First-principles data

[RPBE//rev-vdW-DF2] adlayer of cod molecules on the (111) surface of platinum, 1.29 nm² cell, cod: 1,5-cyclooctadiene (remark: not checked against measurements; a forced packing, past saturation): integral adsorption energy per adsorbate at 3.9 nm⁻² (negative if bound) = 1.07 eV, integral adsorption energy per adsorbate at 4.7 nm⁻² (negative if bound) = 2.93 eV
[LAK + defect scattering theory] LuSi (lutetium monosilicide) (space group Cmcm), Cl substituting for Lu in an off-center position (remark: not checked against measurements): Δρ0,avg/c in the dilute limit = 54.6 μΩ cm per at.%
[optB88-vdW//rev-vdW-DF2] cyclo[CH(CH2CH3)CH2CH2CH2CH2]* on Si-terminated IrSi(011) (lattice axes b < a < c) (remark: the same calculation in rev-vdW-DF2 missed its lab check on binding energies): harmonic Gibbs free energy of adsorption at 10 Pa and 200 °C = 0.45 eV, harmonic Gibbs free energy of adsorption at 10 Pa and 300 °C = 0.70 eV, harmonic Gibbs free energy of adsorption at 10 Pa and 400 °C = 0.96 eV
[r2SCAN+rVV10] uncovered (111) face of iridium, C atom (in C2H5; bonded to 2 H and C, and to Ir of the surface) of reacted ZnEt2 (split into C2H5Zn (on Ir) and C2H5 (on Ir)), 0.98 nm⁻² coverage (remark: other products may be lower): carbon–hydrogen bond length = 1.09 Å, C-C bond distance = 1.51 Å, adsorbate–substrate bond distance d(C–Ir) = 2.13 Å, height z (z = 0 at the top heavy atom of the adsorbate-free surface) = 2.3 Å
[ωB97M-V/SMD//B3LYP-D4 with no outer waters] [VF6]- in aqueous media, singlet state, octahedral geometry: V IAO atomic charge = 1.79 e, average net charge per F ligand from IAO population analysis = -0.47 e
[RPBE] B20 cobalt monosilicide (space group P2_13), substitutional vanadium on the cobalt site (remark: not checked against measurements): P_min, lowest principal value of the elastic dipole tensor Pij (P > 0 for expansion) = 8.0 eV, intermediate eigenvalue of the elastic dipole tensor (positive for lattice expansion) = 8.0 eV, maximum eigenvalue of the elastic dipole tensor Pij (positive = expansive) = 10.4 eV
[HSE06] 4H-SiC (space group P63mc), F on C's site next to a vacancy of Si, in its lowest form at each charge (remark: its two charges lie on unlike sites or axes; it may have changed its form; not checked against measurements): ε(+1/0) − E_VBM at +2% biaxial (001) strain = 1.542 eV
[RPBE ΔSCF on r2SCAN+rVV10 geometries] TiN(111) with a complete O monolayer at the would-be N positions and 1/3 ML of H bound to O, F atom (bonded to B; accepting an H bond from O; one of 3 alike) of intact adsorbed BF3, 1.08 nm⁻² coverage (remark: its lab check passed, but had no case like this; an idealized termination): binding energy Eb of the fluorine 1s level with respect to the Fermi energy after calibration to one experimental line = 686.09 eV
[HSE06 on r2SCAN geometries] amorphous 1:1:2 indium-gallium-zinc oxide, H atom (neighbours Ga at 1.69 Å (which has 3 O), Zn at 1.85 Å (3 O), Zn at 1.92 Å (3 O); nearest O at 2.55 and 2.73 Å) at an O vacancy holding one H (charge 0; as H on metal; the missing O was bonded to 1 Ga and 3 Zn; nearest metals Zn at 1.8 Å, Ga at 1.8 Å, Zn at 2.9 Å, Zn at 3.4 Å and Zn at 3.4 Å) (remark: a learned potential made the glass; this form is never the stable one in HSE06): s contribution to the local spin moment in the PAW sphere = 0.001 electrons
[a mean-field microkinetic model on r2SCAN+rVV10//rev-vdW-DF2 (worse than guessing on published processes)] Mo thermal ALD on Mo(110) (precursor: Mo(C5H5)(CO)2(NO), reactant: O2), doses: 10 Pa for 2 s then 100 Pa for 10 s, with 5 s purges (remark: this model missed its lab check; the model has no sink for the precursor's carbon, so any that stays limits growth; saturation is unsure, as dense layers rebuild the surface; self-limited growth, with solid MoO2 favoured; the cycles swing, perhaps falsely, and their mean is taken): net growth per cycle (GPC) of Mo at 400 °C = 1.3 atoms/nm²
[RPBE ΔSCF on r2SCAN+rVV10 geometries] uncovered (110) face of tungsten, Cl atom (bonded to 3 W of the surface) of reacted HCl (split into Cl (on W) and H (on W)), 0.88 nm⁻² coverage (remark: not checked against measurements; other products may be lower): Cl 2p3/2 core-level shift (CLS) from Cl bound to H in gas-phase HCl after conversion to the vacuum scale by adding the adsorbate-free surface's work function = -3.07 eV
[r2SCAN+rVV10] Al-doped monoclinic Hf0.5Zr0.5O2 (P21/c) with Al on 6.25% of cation sites and charge-compensating vacancies on 1.56% of O sites, lattice-matched to the polar phase's (001) plane under +3% biaxial strain, own minimum-energy orientation, cation disorder from a single Hf15Zr15Al2O63 SQS: crystal volume per cation-sublattice site = 34.97 Å³, σ∥ (mean in-plane stress, tensile positive) = 4.2 GPa